Calculated properties

disodium selenide (Pn3̄m) was studied in M11, where its theoretical electronic band gap equals 6.5 eV.
Within mTASK, SiCl3At (Pmn21) (on the lattice of SiBr3At) is found to have a CBM effective mass of 3.12 mₑ.